Q: What does GGA-PBEsol give for Cs3P2BrCl8 [C2/m] (remark: doubtful)?
A: The electron effective mass m* is 0.59 m_e.

Task: estimate the HSE result for the (11-20) surface of In2AlAs2Sb [P3m1] (8.6 Å film).
Answer: VBM depth below vacuum 5.33 eV

Q: What does GGA-PBE give for a neutral Zr vacancy (site 2 of 3) in HfZr₂N₃ [No. 10] (24-atom supercell, referenced to the pure elements)?
A: The defect formation energy is 2.43 eV.

Q: What does GGA-PBE give for zinc blende boron phosphide [No. 216]?
A: The lattice constant a is 4.546 Å, the ρ_calc is 2.954 g cm⁻³, the average nearest-neighbor distance is 1.969 Å and the average distance between B and its 4 nearest neighbours is 1.969 Å.
When it is measured, a = 4.538 Å (zincblende, 298 K) and the density is 2.97 g/cm³ (sphalerite, theoretical (X-ray) density).

Task: estimate the GGA-PBE result for a Na₄IrO₄(001) slab [No. 87] (9.5 Å slab) (remark: doubtful).
Answer: VBM depth below vacuum 3.65 eV

Task: estimate the PBEsol+D3(BJ) result for a freestanding sheet of ZnPS₃ [No. 12] (2 ML).
Answer: VBM depth below vacuum 6.01 eV

Task: estimate the GGA-PBE result for NaLaZr₂O₆ [No. 121].
Answer: E_form -3.16 eV per atom

Q: What does r²SCAN give for a neutral Al vacancy (site 3 of 3) in GaAl₃O₆ [No. 146] (40-atom supercell, referenced to the pure elements)?
A: The defect formation energy is 12.83 eV.

Q: What does PET-MAD-S 1.6+D3(BJ) (machine-learned potential) give for AlBN2 [Cm]?
A: The enthalpy of mixing ΔH_mix from the P63mc end members BN and AlN is 346.8 meV per atom.

Task: estimate the r²SCAN result for a LaRh₂B₂C(100) slab [No. 139] (7.7 Å slab).
Answer: density of electronic states g(E) within roughly 0.2 eV on either side of the Fermi level 0.306 states/eV per atom

Task: estimate the PET-MAD-S 1.6+D3(BJ) (machine-learned potential) result for CdZnS2 [P3m1].
Answer: atomic volume 22.0 Å3/atom

Q: What does PBEsol+D3(BJ) give for neutral Al on the Ga site in AlGaMgO₄ [No. 160] (28-atom supercell, referenced to the pure elements) (remark: doubtful: it includes the strain energy of another functional's geometry)?
A: The defect formation energy is -3.20 eV.